{"formula": "interstitial H near the interface of SiO2 on Si(001) (model 2)", "case": "3.9 Å into the amorphous SiO2 from interface 1, bonded to 1 H at charge +1, bonded to 1 H at charge -1", "xc": "r²SCAN", "remark": "one site in one model; its rebonding leaves an atom further out short of a bond; the defect moves or rebonds away from this site; the same calculation in HSE06 missed its lab check", "transition level above valence band of Si (0/-1) [eV]": 0.67}